First-principles data

gamma-InSe in R3m, sheet, 2 layers | PBE+D3 | calculated minimum direct band gap: 1.092 eV [measured: bulk InSe (rhombohedral, R3m): smallest direct gap = 1.35 eV]